First-principles data

We ran CCSD(T)//ωB97X-D3(BJ) on the Br-loss channel forming LaBr⁻ in DEA to gaseous LaBr₂ (remark: not checked against measurements) and found that its thermodynamic threshold energy at 0 K is 3.35 eV. We ran r²SCAN on O interstitial in amorphous InGaZnO₄ (cooling rate 3 K/ps) (E_F − E_CBM = 0, Δμ = 0 with respect to ½O₂) (remark: a learned potential made the glass; not checked against measurements, and a related check on crystals missed) and found that its standard deviation of the site-dependent formation energy for the charge state q = 0 is 0.20 eV and its standard deviation of the site-dependent formation energy for the charge state q = -2 is 0.25 eV. We ran B2GP-PLYP-D3(BJ)//ωB97X-D3(BJ) on the gas-phase dissociation NbF2Cl2 → NbFCl2 + F (remark: not checked against measurements) and found that its BDE(0 K) is 5.57 eV. We ran r²SCAN-D4//ωB97X-D3(BJ) on the gas-phase dissociative ionization e⁻ + SnH2(iPr) → SnH(iPr) + H⁺ + 2 e⁻ (remark: not checked against measurements) and found that its thermodynamic threshold energy at 0 K is 15.76 eV. When gaseous Pt(C2H4)(CO)3 (name: tricarbonyl(ethylene)platinum) is calculated with PBE0-D3(BJ)//ωB97X-D3(BJ) (remark: not checked against measurements), the vertical ionisation energy (VIE) is 8.56 eV, the adiabatic ionisation potential (AIP) is 7.75 eV, the AEA (anion consists of loosely bound fragments) is 1.17 eV and the vertical detachment energy of the anion (weakly bound fragments) is 1.59 eV. When MoO₂Cl₂(a) + H(a) → MoO₂Cl(a) + HCl(a) on tetragonal MoSi₂(112) (Si-terminated) is calculated with harmonic transition-state theory on rev-vdW-DF2 (remark: this method missed its lab check on barriers; the surface itself rearranges; a lower path, on which other bonds change too, may exist; only an estimate, as no saddle converged), the log10(k_rev/s⁻¹) at 300 °C, per site at unit coverages is -0.7. When CH2NHC adsorbed on Ni(111) is calculated with rev-vdW-DF2, the net QTAIM charge on the adsorbate is -0.43 e, the work function change upon adsorption at one adsorbate per 0.85 nm² is -0.91 eV and the wavenumber of the stiffest harmonic adsorbate mode is 3362 cm-1. We ran RPBE//rev-vdW-DF2 on BH2OC(CH3)(CHC(CH3)(O)) adsorbed on Ru(10-11) (remark: the same calculation in rev-vdW-DF2 missed its lab check; some starts fell apart, so it may be short-lived) and found that its E_ad (negative = bound) is -0.85 eV and its formation energy ΔE_f with respect to gaseous BH₃, H₂O, CH₄ and H₂ is 3.79 eV.